[LAK on r2SCAN geometries] amorphous In-Ga-Zn-O (In:Ga:Zn = 1:3:6), Ga atom (neighbours O at 1.82, 1.88 and 1.90 Å; nearest metal Zn at 2.90 Å; 1.72 Å from the defect) with the most spin in its sphere at an O vacancy (charge +1; the missing O was bonded to 2 Ga and 1 Zn; nearest metals Ga at 1.7 Å, Ga at 1.7 Å, Zn at 2.0 Å, Zn at 3.1 Å and Zn at 3.5 Å) (remark: a learned potential made the glass; this form is never the stable one in HSE06): spin-up minus spin-down s-electron count in the atomic PAW sphere = 0.141 electrons, p-electron spin moment of the atom within its PAW sphere = 0.124 electrons, on-site d spin population (PAW sphere) = 0.002 electrons
[LAK on r2SCAN geometries] amorphous In-Ga-Zn-O (In:Ga:Zn = 2:3:1), O atom (neighbours Ga at 1.85 Å (which has 4 O), Ga at 2.01 Å (5 O), In at 2.15 Å (6 O); 2.48 Å from the defect) at an O vacancy holding one H (charge 0; as H on metal; the missing O was bonded to 1 In and 2 Ga; nearest metals In at 1.8 Å, Ga at 1.9 Å, Ga at 2.4 Å, Zn at 2.8 Å and In at 3.0 Å) (remark: a learned potential made the glass; this form is never the stable one in HSE06): spin-up minus spin-down s-electron count in the atomic PAW sphere = 0.003 electrons, p-electron spin moment of the atom within its PAW sphere = 0.037 electrons